- cesium sodium palladium hydride CsNaPdH2 (space group I4mm, tetragonal): HSE12s calculated band gap 0.77 eV